- ZrS in P4/nmm: GGA-PBE ΔEf -1.48 eV/atom
- silver(II) sulfate (AgSO4) in C2/c, monoclinic: HSE max. atomic moment 0.55 μ_B, saturation magnetic polarisation Js 0.00 T, energy advantage of parallel spin alignment over the best alternative arrangement -1 meV per magnetic atom